Simulation summary

CuSiP₂ (space group I4̄2d) by AM05 (remark: doubtful: it includes the strain energy of another functional's geometry) => formation energy -0.13 eV/atom
chalcopyrite CdSnAs₂ by vdW-DF-C09 (remark: doubtful: it includes the strain energy of another functional's geometry) => formation energy -0.05 eV/atom; vs measured: formation enthalpy -60.7 kJ/mol
ordered In₀.₅Ga₀.₂₅Al₀.₂₅As (space group R3m) by PBEsol => formation energy -0.26 eV/atom
Ti₃Rh₆SnPb₂ (space group Immm) by vdW-DF3-opt1 (remark: doubtful: it includes the strain energy of another functional's geometry) => formation energy -0.55 eV/atom
CuInCl₄ (space group C2/m) by r²SCAN (remark: doubtful: it includes the strain energy of another functional's geometry) => formation energy -1.06 eV/atom
In5SbS9 (space group P31m) by r2SCAN+D4 (remark: doubtful: it includes the strain energy of another functional's geometry) => formation energy -0.74 eV/atom
Ca₂NbO₄ (space group I4/mmm) by MACE-MPA-0 (machine-learned potential) => formation energy -2.87 eV/atom
ordered InP₀.₅Sb₀.₅ (space group P4̄m2) by r²SCAN => formation energy 0.10 eV/atom
ZrW₂Se₈ (space group P3̄m1) by r2SCAN+rVV10 (remark: doubtful: it includes the strain energy of another functional's geometry) => formation energy -0.33 eV/atom
Ca2ZnS3 (space group P-3m1) by BLYP => formation energy -1.64 eV/atom
FePdCu2 (space group I-4m2) by MACE-MPA-0 (machine-learned potential) => formation energy 0.00 eV/atom
HfGeSeTe₃ (space group Cmc2₁) by LDA (remark: doubtful: it includes the strain energy of another functional's geometry) => formation energy -0.54 eV/atom